Formula & Symmetry & System & Theory & Remark & Result \\
\hline
YHf3Fe8 & R3m & - & r2SCAN + SOC & - & orbital magnetic moment of yttrium with spins along c -0.008 μ_B \\
FeRhPdPt & I-4m2 & - & r2SCAN + SOC & - & magnetocrystalline anisotropy constant 11.6 MJ/m³; magnetic anisotropy energy (MAE) 4.1 meV per magnetic atom; anisotropy field B_a 27 T; hardness parameter κ 3.60; upper limit of the energy product 224 kJ/m³ \\
beta-tin(II) tetraborate & - & - & r2SCAN & - & upper limit of the intrinsic coercive field 89.8 MV/cm \\
SrRuIrGe2 & I-4m2 & - & r2SCAN & - & Ru quadrupolar coupling constant C_Q (absolute value) 25.6 MHz; highest-frequency Ru NQR line 7.67 MHz; V_zz(Ir) 14.6 ×10²¹ V/m²; Ir quadrupolar asymmetry parameter η_Q 0.00; Ir quadrupolar coupling constant C_Q (absolute value) 288 MHz; highest-frequency Ir NQR line 144 MHz \\
Ba2TiO4 & P21/c & Sm on Ba's site, site 4e at 0.03 -0.0 0.3, in the growth that favours it most & r2SCAN with HSE06 band edges & - & formation energy with the Fermi level at midgap -0.61 eV \\
Sn5Te7 & P-3m1 & - & r2SCAN+rVV10 & - & C* 7 \\
Ca8Ga2Sn & C2/m & tin-119 Mössbauer spectra & r2SCAN & - & Sn quadrupole splitting -0.70 mm/s; V_zz(Sn) 8.24 ×10²¹ V/m²; Sn quadrupolar asymmetry parameter η_Q 0.43 \\
K5Na3Mo4O16 & P1 & K on Na's site, site 1a at 0.34 0.67 0.68, in the growth that favours it most & r2SCAN with HSE06 band edges & - & formation energy with the Fermi level at midgap 0.00 eV \\
PuCl2F & R3m & - & r2SCAN+rVV10 & - & electron band mass 45.00 m_e \\
MnNiAs & P-62m & - & r2SCAN + SOC & - & orbital magnetic moment of manganese with spins along c 0.012 μ_B; orbital magnetic moment of nickel with spins along c 0.022 μ_B; μ_orb of Mn (spins ∥ a) 0.012 μ_B; μ_orb of Ni (spins ∥ a) 0.012 μ_B \\
Lu2O2(O2) & C2/m & valence-band holes & HSE06 + SOC & - & S (300 K, doping 1e+18 cm⁻³) 649 μV K⁻¹; S (300 K, doping 1e+19 cm⁻³) 451 μV K⁻¹; S (300 K, doping 1e+20 cm⁻³) 254 μV K⁻¹; S (300 K, doping 1e+21 cm⁻³) 86 μV K⁻¹ \\
CsNbB2O6 & Pmn2_1 & Ti atom occupying a Nb lattice site, in the growth regime where the defect forms most readily & r2SCAN with HSE06 band edges & - & formation energy at the VBM for charge state +2 -0.48 eV; formation energy at the VBM for charge state +1 0.31 eV; formation energy at the VBM for charge state 0 1.76 eV; formation energy at the VBM for charge state -1 3.24 eV \\
Cd5Se4S & P3m1 & S vacancy, site 1b at 1/3 2/3 0.02 & HSE06 & further charges may be stable & transition level ε(0/2+) measured from the VBM 0.82 eV; transition level ε(0/2+) measured down from the CBM 0.75 eV \\
K2Cu2GeS4 & P2/c & - & r2SCAN + SOC & - & thermopower S at 900 K (undoped, direction of third-highest electrical conductivity) -265 μV K⁻¹ \\
Ti2MnCo & P4/mmm & - & r2SCAN + SOC & - & orbital magnetic moment of titanium with spins along the b axis -0.006 μ_B; orbital magnetic moment of cobalt with spins along the b axis 0.034 μ_B \\
interface between V(110) and Mo2C(101) & - & - & r2SCAN+rVV10 & - & interfacial distance 1.55 Å \\